Formula  Symmetry  Case  Method  Remark  Relative energy vs. the P63/mmc polymorph [meV atom⁻¹]
CuSe  P63mc, No. 186  -  PBE+D4  doubtful: it includes the strain energy of another functional's geometry  18.89
c-BN  -  -  TPSS  doubtful: it includes the strain energy of another functional's geometry  54.76
HfN  P63mc, No. 186  -  WC  doubtful: it includes the strain energy of another functional's geometry  471.0
tausonite (SrTiO3)  -  -  SevenNet-0 (machine-learned potential)  -  -37.56
α-NaS  -  -  DFT-PBEsol  -  -0.07
D03 Mn3Ge  -  -  DFT-r2SCAN  doubtful  108.1
hexagonal-diamond Ge  P63/mmc  started as lonsdaleite  WC  doubtful: it includes the strain energy of another functional's geometry  5.67
3C-GeC  -  -  DFT-PBE  doubtful: it includes the strain energy of another functional's geometry  -434.7
Cs2Te  Fdd2, No. 43  -  DFT-PBEsol  -  33.72
zinc-blende MnSb  -  -  DFT-r2SCAN  doubtful: it includes the strain energy of another functional's geometry  269.3
PdSb  P63/mmc, No. 194  initial structure: wurtzite  LDA (VWN)  doubtful: it includes the strain energy of another functional's geometry  327.8
PtSb  F-43m  -  WC  doubtful: it includes the strain energy of another functional's geometry  361.3
Sn  Ia-3, No. 206  -  revTPSS  doubtful: it includes the strain energy of another functional's geometry  27.18
Ag  Fm-3m, No. 225  -  PET-MAD-S 1.6 (machine-learned potential)  -  -3.00
VN  P63mc, No. 186  -  PET-OMat-S (machine-learned potential)  -  309.5
TiSb  Fm-3m, No. 225  -  DFT (LDA)  doubtful: it includes the strain energy of another functional's geometry  160.1